First-principles data

1. Cu2InMnSe4 (space group #121): MS-PBEl (remark: doubtful: it includes the strain energy of another functional's geometry) formation energy -0.37 eV per atom
2. SnSe (space group #194): r2SCAN formation energy -0.33 eV per atom; vs experiment: SnSe (Pnma): formation enthalpy -88.7 kJ/mol
3. CaAuGa6 (space group P4/mmm), +1.5% biaxial strain in the (001) plane: r2SCAN volume 19.8 Å³ per atom
4. Pt6GeSi2 (space group Fmmm), +1.6% biaxial strain in the (001) plane: WC density of states within about 0.2 eV of the Fermi level 0.265 states/eV per atom
5. Rh4PtSi2 (space group R-3m): MACE-MPA-0 (machine-learned potential) elastic constant C44 84.35 GPa, Poisson's ratio (Hill average) 0.426, longitudinal speed of sound in a polycrystal 4.752 km/s, transverse speed of sound in a polycrystal 1.708 km/s, elastic Debye temperature 236.8 K
6. Sc4Ir3 (space group #166): r2SCAN volume 18.6 Å³ per atom
7. Ir2CuAl4 (space group R-3m): r2SCAN lattice constant a 4.212 Å, lattice constant c 19.97 Å, density 9.029 g/cm³, mean distance to the nearest neighbour 2.503 Å, shortest distance from Ir to its first shell of neighbours 2.477 Å, longest distance from Ir to its first shell of neighbours 2.883 Å
8. Ag4Al (space group #166): LDA volume 16.0 Å³ per atom